DFT results

Q: What does DFT-r2SCAN give for a neutral vacant oxygen site in Gd6IrO12 (space group R-3, no. 148) (Wyckoff site 18f, x = 0.03, y = 0.22, z = 0.4, O-rich chemical potential)?
A: The defect formation energy is 2.6 eV.

Task: estimate the r2SCAN+U result for a neutral vacant oxygen site in WO2 (space group P42/mnm, no. 136) (O-rich regime).
Answer: defect formation energy 6.1 eV

Q: What does DFT-r2SCAN give for a neutral O vacancy in MgSeO3 (space group Pnma) (site 4c at 0.07 0.25 0.82, O-rich)?
A: The defect formation energy is 3.2 eV.

Task: estimate the DFT-r2SCAN result for a neutral vacant scandium site in ScNiGe (space group Pnma, no. 62) (Sc-rich regime).
Answer: defect formation energy 3.7 eV

Task: estimate the r2SCAN+rVV10 result for a neutral vacant palladium site in merenskyite (PdTe2) (Pd-rich regime).
Answer: defect formation energy 1.9 eV

Task: estimate the DFT-r2SCAN result for a neutral O vacancy in Pr2Ru2O7 (space group Fd-3m) (site 48f at 0.42 0.12 0.12, O-rich).
Answer: defect formation energy 4.1 eV

Q: What does DFT-r2SCAN give for a neutral vacant tin site in TbSnGe (space group Cmcm, no. 63) (Sn-rich regime)?
A: The defect formation energy is 1.0 eV.

Task: estimate the DFT-r2SCAN result for a neutral vacant tantalum site in alpha-Ta5Si3 (space group I4/mcm, no. 140) (Ta-rich chemical potential, lattice site 4c, frac. coords. [0, 0, 0]).
Answer: defect formation energy 2.5 eV

Q: What does r2SCAN+rVV10 give for a neutral Pb vacancy in β-PbO (space group Pbcm) (Pb-rich)?
A: The defect formation energy is 4.7 eV.

Q: What does DFT-r2SCAN give for a neutral vacant palladium site in YPdIn (space group P-62m, no. 189) (Wyckoff 1a, (x, y, z) = (0, 0, 0), Pd-rich chemical potentials)?
A: The defect formation energy is 1.6 eV.

Q: What does DFT-r2SCAN give for a neutral vacant barium site in BaNb2O6 (space group Pbam, no. 55) (Ba-rich regime)?
A: The defect formation energy is 10.5 eV.

Task: estimate the DFT-r2SCAN result for a neutral vacant aluminum site in MgNiAl4 (space group Pmma, no. 51) (Wyckoff 2f, x = 0.25, y = 0.5, z = 0.06, aluminum-rich growth conditions).
Answer: defect formation energy 1.0 eV

Task: estimate the DFT-r2SCAN result for a neutral La vacancy in LaCuAl3 (space group I4mm) (La-rich).
Answer: defect formation energy 4.6 eV

Q: What does DFT-r2SCAN give for a neutral vacant carbon site in orthorhombic W2C (C-rich regime)?
A: The defect formation energy is 0.3 eV.

Q: What does DFT-r2SCAN give for a neutral vacant palladium site in CaPdF4 (space group I4/mcm, no. 140) (Pd-rich regime)?
A: The defect formation energy is 2.5 eV.

Q: What does r2SCAN+U give for a neutral vacant silicon site in Mn2SiO4 (space group Pnma, no. 62) (Si-rich regime)?
A: The defect formation energy is 8.6 eV.

Task: estimate the DFT-r2SCAN result for a neutral B vacancy in La5B2N6 (space group C2/m) (B-rich).
Answer: defect formation energy 3.3 eV

Task: estimate the DFT-r2SCAN result for a neutral Zr vacancy in HfZr3O8 (space group P-1) (site 2i at 0.22 0.71 0.52, Zr-rich).
Answer: defect formation energy 15.1 eV

Task: estimate the DFT-r2SCAN result for a neutral vacant germanium site in YPd2Ge2 (space group I4/mmm, no. 139) (Ge-rich regime).
Answer: defect formation energy 1.9 eV

Q: What does DFT-r2SCAN give for a neutral Al vacancy in YPt5Al2 (space group I4/mmm) (Al-rich)?
A: The defect formation energy is 2.4 eV.

Q: What does r2SCAN+rVV10 give for a neutral vacant fluorine site in AgRuF7 (space group P21/c, no. 14) (Wyckoff 4e, x = 0.03, y = 0.62, z = 0.73, fluorine-rich growth conditions)?
A: The defect formation energy is 1.9 eV.

Q: What does r2SCAN+U give for a neutral vacant fluorine site in FeSbO2F2 (space group C2/c, no. 15) (F-rich regime)?
A: The defect formation energy is 4.3 eV.

Q: What does DFT-r2SCAN give for a neutral vacant copper site in LaMgCu2 (space group P63/mmc, no. 194) (Cu-rich regime)?
A: The defect formation energy is 0.5 eV.

Q: What does DFT-r2SCAN give for a neutral vacant germanium site in Y2FeIr4Ge3 (space group P-4m2, no. 115) (Ge-rich growth, Wyckoff site 1b at x = 0.5, y = 0.5, z = 0)?
A: The defect formation energy is 2.2 eV.